Calculated properties

Within WC, Ba2ZrMnO6 [Fm-3m] (remark: not the ground state) is found to have a largest atomic spin magnetic moment of 2.511 μB. BaSrFe2O6 [P4/mmm] was studied in HSEsol, where its largest atomic spin magnetic moment equals 3.703 μB. A Zn-for-Bi substitution (Zn(Bi)) (site 3 of 3) in monoclinic Bi3InS6 [Cm] (substituted fraction x = 1/9) was studied in HSE06 (remark: doubtful), where its largest atomic spin magnetic moment equals 0.094 μB. trigonal In4Al19GeAs4Sb20 [P3m1] was studied in r2SCAN+D3(BJ) (remark: doubtful: the moment doesn't fit the electron count, so bands are partly filled on this k-mesh), where its largest atomic spin magnetic moment equals 0.087 μB. Within LDA, rhombohedral La3Mn2Sb3O14 [R-3m] is found to have a largest atomic spin magnetic moment of 4.775 μB. Within PBEsol, rhombohedral Ni2FeTaO6 [R3] is found to have a largest atomic spin magnetic moment of 3.696 μB. Within PBEsol, orthorhombic H2MnOCl2 [Pnma] is found to have a largest atomic spin magnetic moment of 4.206 μB. A thin (11-20)-oriented layer of BaMoF6 (thickness: approx. 11 Å, indexing: ordered cell, substitution: Cl for outermost F) was studied in HSE06, where its largest atomic spin magnetic moment equals 1.733 μB. A nanosheet of trigonal FePd2O6 [P-31m] (2L) was studied in r2SCAN+rVV10 (remark: doubtful), where its largest atomic spin magnetic moment equals 3.456 μB. Within MS0, a neutral As-site vacancy (V(As)) (site 3 of 4) in rhombohedral InAl5As6 [R3] (24-atom host supercell) is found to have a largest atomic spin magnetic moment of 0.077 μB. A neutral N vacancy (site 1 of 2) in GeNO2 [Pm] (32-atom cell) was studied in r2SCAN+D3(BJ) (remark: doubtful), where its largest atomic spin magnetic moment equals 2.796 μB. Within r2SCAN, the hexagonal Y2Fe3Si(10-10) surface [P6_3/mmc] (film thickness 8.8 Å) (remark: doubtful: the result may have an error that comes from the set-up or the analysis) is found to have a largest atomic spin magnetic moment of 2.856 μB.